First-principles data

Crystal  Space group  Functional  Result
CsH2Te  No. 63  r2SCAN+rVV10  imaginary part of the interband dielectric function at 3 eV 2.4; imaginary part of the interband dielectric function at 5 eV 4.9
Ba5LaIn6  No. 71  r²SCAN  imaginary part of the interband dielectric function at 0.5 eV 54; imaginary part of the interband dielectric function at 0.75 eV 32; imaginary part of the interband dielectric function at 1 eV 20; imaginary part of the interband dielectric function at 1.25 eV 23; imaginary part of the interband dielectric function at 1.5 eV 25; imaginary part of the interband dielectric function at 2 eV 16
ScZr2Ti2  No. 127  r²SCAN  imaginary part of the interband dielectric function at 0.5 eV 50; imaginary part of the interband dielectric function at 0.75 eV 40; imaginary part of the interband dielectric function at 1 eV 34; imaginary part of the interband dielectric function at 1.25 eV 33; imaginary part of the interband dielectric function at 1.5 eV 29; imaginary part of the interband dielectric function at 2 eV 27
Ca2InSn2  No. 127  r²SCAN  imaginary part of the interband dielectric function at 0.5 eV 38; imaginary part of the interband dielectric function at 0.75 eV 37; imaginary part of the interband dielectric function at 1 eV 34; imaginary part of the interband dielectric function at 1.25 eV 31; imaginary part of the interband dielectric function at 1.5 eV 21; imaginary part of the interband dielectric function at 2 eV 18